DFT results

With DFT-PBEsol, we obtain for ordered TiTa0.5Nb0.5NiSi5 [I4/mmm, tetragonal] a lowest ω_opt(Γ) (< 0 if imaginary) of -119.4 cm-1.

Calculations on PtB [I4/mmm] with DFT-HSE06 yield a DOS within ~0.2 eV of E_F of 0.072 states/eV per atom.